According to DFT-PBEsol, W diffusing interstitially in rutile GeO2 in P4_2/mnm (path: the lowest for long-range travel along one line, charge +3) (remark: a rival form or path lies close; the supercell may bias an open shell's anisotropy; not checked against measurements) has a lowest principal value of the saddle's elastic dipole less the ground state's orientation average (positive if it expands the crystal) of -23.0 eV, a middle principal value of the saddle's elastic dipole less the ground state's orientation average (positive if it expands the crystal) of -12.4 eV and a highest principal value of the saddle's elastic dipole less the ground state's orientation average (positive if it expands the crystal) of 14.6 eV.

At the DFT-r2SCAN level, Ar diffusing interstitially in rutile SnO2 (path: the lowest for long-range travel along one line, charge 0) (remark: not checked against measurements) shows a lowest principal value of the saddle's elastic dipole less the ground state's orientation average (positive if it expands the crystal) of -0.6 eV, a middle principal value of the saddle's elastic dipole less the ground state's orientation average (positive if it expands the crystal) of 1.1 eV and a highest principal value of the saddle's elastic dipole less the ground state's orientation average (positive if it expands the crystal) of 3.9 eV.

According to DFT-PBEsol, F migration by the interstitial mechanism in ZnTe in F-43m (path: the lowest for long-range travel, charge -1) (remark: not checked against measurements) has a lowest principal value of the saddle's elastic dipole less the ground state's orientation average (positive if it expands the crystal) of -3.0 eV, a middle principal value of the saddle's elastic dipole less the ground state's orientation average (positive if it expands the crystal) of -2.8 eV and a highest principal value of the saddle's elastic dipole less the ground state's orientation average (positive if it expands the crystal) of 5.0 eV.

According to DFT-PBEsol, K migration by the interstitial mechanism in BN in F-43m (path: the lowest for long-range travel, charge +1) (remark: a rival form or path lies close; not checked against measurements) has a lowest principal value of the saddle's elastic dipole less the ground state's orientation average (positive if it expands the crystal) of -14.5 eV, a middle principal value of the saddle's elastic dipole less the ground state's orientation average (positive if it expands the crystal) of -14.1 eV and a highest principal value of the saddle's elastic dipole less the ground state's orientation average (positive if it expands the crystal) of 43.8 eV.

At the DFT-r2SCAN level, O diffusing interstitially in CaF2 in Fm-3m (path: the lowest for long-range travel, charge 0) (remark: a rival form or path lies close; not checked against measurements) shows a lowest principal value of the saddle's elastic dipole less the ground state's orientation average (positive if it expands the crystal) of 0.8 eV, a middle principal value of the saddle's elastic dipole less the ground state's orientation average (positive if it expands the crystal) of 4.3 eV and a highest principal value of the saddle's elastic dipole less the ground state's orientation average (positive if it expands the crystal) of 5.3 eV.

According to DFT-r2SCAN, the N–vacancy pair moving on the P sublattice in zinc-blende InP in F-43m (path: the lowest for long-range travel, charge -1) (remark: a rival form or path lies close; this method missed its lab check) has a lowest principal value of the saddle's elastic dipole less the ground state's orientation average (positive if it expands the crystal) of -6.1 eV, a middle principal value of the saddle's elastic dipole less the ground state's orientation average (positive if it expands the crystal) of 5.9 eV and a highest principal value of the saddle's elastic dipole less the ground state's orientation average (positive if it expands the crystal) of 11.7 eV.

At the DFT-HSE06 level, Ru migration by the interstitial mechanism in theta-Al2O3 in C2/m (path: the lowest for long-range travel along one line, charge +1) (remark: the supercell may bias an open shell's anisotropy; a doubtful electronic state; not checked against measurements) shows a lowest principal value of the saddle's elastic dipole less the ground state's orientation average (positive if it expands the crystal) of 0.5 eV, a middle principal value of the saddle's elastic dipole less the ground state's orientation average (positive if it expands the crystal) of 3.3 eV and a highest principal value of the saddle's elastic dipole less the ground state's orientation average (positive if it expands the crystal) of 5.1 eV.

According to DFT-PBEsol, Au migration by the interstitial mechanism in Si2N2O in Cmc21 (path: the lowest for long-range travel along one line, charge -1) (remark: a rival form or path lies close; not checked against measurements) has a lowest principal value of the saddle's elastic dipole less the ground state's orientation average (positive if it expands the crystal) of -2.6 eV, a middle principal value of the saddle's elastic dipole less the ground state's orientation average (positive if it expands the crystal) of 1.5 eV and a highest principal value of the saddle's elastic dipole less the ground state's orientation average (positive if it expands the crystal) of 6.9 eV.

At the DFT-r2SCAN level, Ca migration by the interstitial mechanism in hexagonal La2O3 in P-3m1 (path: the lowest for long-range travel within one plane, charge +2) (remark: not checked against measurements) shows a lowest principal value of the saddle's elastic dipole less the ground state's orientation average (positive if it expands the crystal) of -0.1 eV, a middle principal value of the saddle's elastic dipole less the ground state's orientation average (positive if it expands the crystal) of 2.0 eV and a highest principal value of the saddle's elastic dipole less the ground state's orientation average (positive if it expands the crystal) of 21.9 eV.

At the DFT-HSE06 level, Ga diffusing interstitially in zinc-blende AlAs (path: the lowest for long-range travel, charge +1) (remark: not checked against measurements) shows a lowest principal value of the saddle's elastic dipole less the ground state's orientation average (positive if it expands the crystal) of -4.0 eV, a middle principal value of the saddle's elastic dipole less the ground state's orientation average (positive if it expands the crystal) of 0.0 eV and a highest principal value of the saddle's elastic dipole less the ground state's orientation average (positive if it expands the crystal) of 14.6 eV.

At the DFT-HSE06 level, Cl migration by the interstitial mechanism in zinc-blende ZnS in F-43m (path: the lowest for long-range travel, charge -1) (remark: not checked against measurements) shows a lowest principal value of the saddle's elastic dipole less the ground state's orientation average (positive if it expands the crystal) of -10.4 eV, a middle principal value of the saddle's elastic dipole less the ground state's orientation average (positive if it expands the crystal) of -5.8 eV and a highest principal value of the saddle's elastic dipole less the ground state's orientation average (positive if it expands the crystal) of 9.0 eV.

According to DFT-r2SCAN, K diffusing interstitially in anatase TiO2 (path: the lowest for long-range travel, charge +1) (remark: not checked against measurements) has a lowest principal value of the saddle's elastic dipole less the ground state's orientation average (positive if it expands the crystal) of -8.2 eV, a middle principal value of the saddle's elastic dipole less the ground state's orientation average (positive if it expands the crystal) of 1.6 eV and a highest principal value of the saddle's elastic dipole less the ground state's orientation average (positive if it expands the crystal) of 20.5 eV.

At the DFT-r2SCAN level, Sb migration by the interstitial mechanism in MgO in Fm-3m (path: the lowest for long-range travel, charge -1) (remark: not checked against measurements) shows a lowest principal value of the saddle's elastic dipole less the ground state's orientation average (positive if it expands the crystal) of -1.8 eV, a middle principal value of the saddle's elastic dipole less the ground state's orientation average (positive if it expands the crystal) of 2.6 eV and a highest principal value of the saddle's elastic dipole less the ground state's orientation average (positive if it expands the crystal) of 13.0 eV.